Computed values

- orthorhombic Nb2Fe2CoSi in Cmcm: r2SCAN mean energy of a set of vacancies 2.50 eV
- cubic Ni2TiO4 in Fd-3m: r2SCAN+U largest atomic moment 1.69 μB, magnetisation 0.64 T, lead of parallel spins over the best other order 0.7 meV per magnetic atom